Simulation summary

Q: What does DD-PBE0 on HSE06 geometries give for a pair made of an Al-site vacancy and a Ga substitutional on Al in alpha-aluminum oxide (charge -2, spin 1/2, about C1 symmetry)?
A: The combined contribution of all aluminum atoms to the net spin magnetisation is -0.02 electrons, the combined contribution of all gallium atoms to the net spin magnetisation is 0.00 electrons and the combined contribution of all oxygen atoms to the net spin magnetisation is 1.02 electrons.